{"compound": "ABC-type thermal ALD of Rh on Rh(111) (A = RhH(PF₃)₄, B = O₂, C = NH₃)", "system": "doses: 10 Pa for 2 s then 100 Pa for 10 s then 100 Pa for 10 s, with 5 s purges", "method": "a mean-field microkinetic model on optB88-vdW//rev-vdW-DF2 (worse than guessing on published processes)", "remark": "this model missed its lab check; self-limited growth; the precursor alone deposits more if its residues can form a compound; not yet steady; growth that counts as self-limited may still rise with the dose", "net growth per cycle of rhodium at a deposition temperature of 200 °C [atoms/nm²]": 22}